| compound | symmetry | functional | result |
|---|---|---|---|
| IrSn₂ | Im3̄m | r2SCAN | mass density 11.63 g cm⁻³; cohesive energy of the solid 4.65 eV/atom; N(EF) 0.536 per eV per atom |
| Ni₃Tm₆Zn₂ | I4/mmm | r2SCAN | formation energy -0.40 eV/atom |
| Al₂Ca₄GaO₁₀Sc | P2₁/c | PBEsol | total magnetic moment per atom 0.00 μB per atom |
| Sr3CaTa2O9 | P21/c | r2SCAN | bulk modulus K 140 GPa |
| RuSbTa | F4̄3m | HSE06 | calculated bandgap 1.29 eV |
| Ca₄O₁₆Ta₃Ti₂Tl | P2₁/c | r2SCAN | total magnetic moment per atom 0.00 μB per atom |
| Ir₂Re | Pnma | r2SCAN | rms Fermi velocity 3.95 10⁵ m/s; a-axis plasma frequency 5.41 eV; ωp (E ∥ b) 5.39 eV; plasma frequency along the c axis 3.97 eV |
| (102)-oriented BeCuGaHgTe₄ surface | I4̄ | r2SCAN+rVV10 | surface energy σ 0.46 J/m^2 |